We ran LDA on perovskite SrZrO3 with 1 Y for Zr and 1 F for O in 8 formula units (lowest arrangement found, stress-free, space group P1, pseudocubic axes a ≤ b ≤ c, single domain at 0 K and fixed strain) (remark: not checked against measurements; the cell is polar, so this may be a frozen ferroelectric's response) and found that its εr along a between E = −1 and +1 MV/cm is 34.8, its P_ind at 1 MV/cm along the less polarizable of +a and −a is 2.99 μC/cm2, its a-axis stored energy density U at 1 MV/cm for the stiffer polarity is 1.49 J/cm³, its a-axis polarisation induced by a field of 1 MV/cm in the more polarisable sense is 3.00 μC/cm2 and its Wst (1 MV/cm, E ∥ a, softer sense) is 1.50 J/cm³. When the scandium–hydrogen complex (Sc_Mg–Hᵢ) in rocksalt MgO (charge +1, spin 1/2, about C3v symmetry, nucleus: Mg with 6 O at 2.06 to 2.14 Å, 3.62 Å from the atom with the most spin, mean of 6 alike) is calculated with r2SCAN on HSE06 geometries (remark: this charge is never the stable one; the isotropic part lacks core polarization), the ²⁵Mg isotropic hyperfine coupling constant is -0.81 MHz and the anisotropic ²⁵Mg hyperfine coupling constant b (A∥ = a + 2b) is -0.15 MHz. When a (111) superlattice of rock-salt MgO and ZnO (2 and 1 cation planes in turn, stress-free, space group P-3m1, pseudocubic axes a ≤ b ≤ c, single domain at 0 K and fixed strain) is calculated with GGA-PBEsol (remark: not checked against measurements; r2SCAN+rVV10 misses the rise in permittivity seen in real (Be,Mg)O films), the dielectric constant κ normal to the layers, averaged over the field range ±1 MV/cm is 12.9, the field-induced out-of-plane polarization at 1 MV/cm is 1.05 μC/cm2 and the dielectric energy density under a field of 1 MV/cm applied normal to the layers is 0.53 J/cm³. We ran ωB97M-V/SMD//B3LYP-D4 on the aqueous oxidation of the Ge-Ge bond of Ge(OGeH3)(GeH3)2-GeH3 (a cluster model of germanium under its native oxide) by H2O2 (3 further explicit waters, etchant at 1 mol/L, one-step oxidation) (remark: this method missed its lab check; ωB97M-V's barriers for Ge and SiGe are far above those from measured etch rates) and found that its in vacuo electronic energy contribution to the free energy of activation at 25 °C is 55.7 kJ/mol, its continuum solvation contribution to the Gibbs energy of activation at 25 °C is 37.5 kJ/mol, its zero-point component ΔE_ZPE of the Gibbs activation energy at 25 °C is 0.0 kJ/mol, its thermal enthalpy part of the Gibbs energy barrier at 25 °C is 0.3 kJ/mol and its entropic contribution (−TΔS‡) to the Gibbs free energy of activation at 25 °C is 55.0 kJ/mol. When an O atom (bonded to 3 Ga; 2.37 Å from the defect) at interstitial H (charge +1; as a hydroxyl; nearest metals Ga at 2.4 Å, Ga at 2.5 Å, Ga at 2.9 Å, Ga at 3.0 Å and Ga at 3.0 Å) in amorphous Ga-Zn oxide (Ga:Zn = 5:1) is calculated with r²SCAN (remark: not checked against measurements; a learned potential made the glass; without the cell's charged background, about 0.2 eV higher per unit of positive charge; with the core hole its sign may differ), the initial-state O 1s binding energy relative to the average for oxygen in the defect-free film is 0.06 eV and the initial-state contribution to the O 1s binding energy shift, referenced to the same atom with no defect present is 0.64 eV. We ran LAK on r2SCAN geometries on an In atom (bonded to 5 O; to 6 O without the defect; 2.70 Å from the defect) at an O vacancy (charge 0; the missing O was bonded to 3 In and 1 Ga; nearest metals Ga at 1.6 Å, In at 1.8 Å, In at 2.6 Å, In at 2.7 Å and Ga at 3.2 Å) in amorphous In-Ga-Zn-O (In:Ga:Zn = 1:4:1) (remark: such values missed their lab check, which had only other elements; a learned potential made the glass; the sign means little, as η is near 1) and found that its ¹¹⁵In NQCC (C_Q) is -129 MHz. When the band of the Si-O stretch of O bonded to Ru and Si (one mode per cell) at the reacting site after the step O-Ru(C5H5)* + H2O + H2O → O-Ru(OH)* + CpH + H2O (earlier: RuCp2 binds at O-H and loses Cp as CpH) on (101) surface of α-cristobalite SiO₂ with 4.9 Q³ silanols/nm² (lateral cell size 1.6 nm²) is calculated with GGA-PBEsol (remark: the product may have lower forms), the mean internuclear distance r of the bonds taking part in the stretch is 1.608 Å. When an O atom (bonded to 4 In; 1.64 Å from the defect) at an O vacancy (charge +2; the missing O was bonded to 4 In; nearest metals In at 2.1 Å, In at 2.2 Å, In at 2.5 Å, In at 2.7 Å and In at 3.0 Å) in amorphous In-Ga-Zn-O (In:Ga:Zn = 10:1:1) is calculated with HSE06 on r2SCAN geometries (remark: such values missed their lab check; a learned potential made the glass; includes a lasting rearrangement of the glass), the ¹⁷O NMR quadrupolar coupling parameter C_Q is 3.87 MHz. We ran RPBE on rescaled rev-vdW-DF2 geometries on migration of the S atom deeper into Pd at its (111) surface (sulfur at 1.7 atoms per nm², moving from its lowest energy minimum at depths up to 2.15 Å to its lowest at depths of 2.15 to 4.3 Å) (remark: not checked against measurements; a host atom moved far off its site; the saddle leads to a state with a displaced host atom) and found that its overall energy barrier without zero-point correction is 1.35 eV. We ran PBEsol on rescaled r2SCAN geometries on N migration by the interstitial mechanism in TiC (Fm-3m) (at rest N takes a site of C and pushes that atom out) (remark: not checked against measurements; the lowest interstitial has a host atom off its site, which may take a high barrier to reach; in the undisturbed crystal it would dissolve less, bind to vacancies much more strongly and perhaps move faster) and found that its migration energy for three-dimensional diffusion excluding zero-point energy is 3.04 eV and its Em for 3D diffusion (incl. r2SCAN ZPE) is 3.02 eV. We ran r2SCAN+rVV10 on a vacuum-separated ZrO₂ (111) slab containing 6 cation layers and constructed from the monoclinic structure (space group P21/c) (no surface passivation, La incorporated on Zr sites of the second cation layer from the top, 2 per 49 Å² cell along with 1 oxygen vacancy) (remark: this method missed its lab check) and found that its energy change on moving La from the middle of the film to the given site (negative if favorable) is -0.649 eV per La. We ran r²SCAN on La on Zr's site next to Y on Zr's site in monoclinic ZrO2 (P21/c) (charge 0, atom: Y with 7 O at 2.13 to 2.47 Å, part of the defect) and found that its ground-state Bader charge of Y is 2.21 e. We ran rev-vdW-DF2 on the band of the antisymmetric Al-N stretch of N bonded to three Al and Hf (the 2nd highest in wavenumber of 3 such; one mode per cell) at the reacting site after the step Hf(NMe2)4 → Hf(NMe2)3* + NMe2* on clean AlN(101̄0) (lateral cell size 0.9 nm²) (remark: the product may have lower forms) and found that its harmonic frequency is 701 1/cm. We ran ωB97M-V//PBE0-D3(BJ) on the gas-phase reaction InMe2(StBu) → InMe2(SH) + Me2C=CH2 (remark: not checked against measurements) and found that its ΔrG (298 K, 1 bar) is 7 kJ/mol. When gaseous Ge(OAc)2 (name: bis(acetato)germanium) is calculated with G0W0@ωB97X-D3(BJ)//ωB97X-D3(BJ), the ionisation energy of occupied level 1, counted from the highest, degenerate levels grouped is 9.6 eV, the ionisation energy of occupied level 2, counted from the highest, degenerate levels grouped is 11.3 eV, the ionisation energy of occupied level 3, counted from the highest, degenerate levels grouped is 11.5 eV, the ionisation energy of occupied level 4, counted from the highest, degenerate levels grouped is 12.2 eV, the ionisation energy of occupied level 5, counted from the highest, degenerate levels grouped is 14.1 eV and the ionisation energy of occupied level 6, counted from the highest, degenerate levels grouped is 14.6 eV. When the formation of CH₃O* and H* from CH₃OH* on the Ir(111) slab with EtCp preadsorbed at a surface density of 1.9 nm⁻² (simulation cell of 1.61 nm² in the surface plane) is calculated with r2SCAN+rVV10//rev-vdW-DF2 (remark: the same calculation in rev-vdW-DF2 missed its lab check on clean surfaces' barriers; any barrier to entering the layer is left out), the apparent activation barrier, referenced to the gas-phase reactant is -0.08 eV.